Computed values

When K2SrCu4O8 [No. 71] is calculated with r2SCAN, the average volume per atom is 15 Å³/atom.
We ran r2SCAN on ScHfFe3Al [P63mc] and found that its average volume per atom is 15 Å³/atom.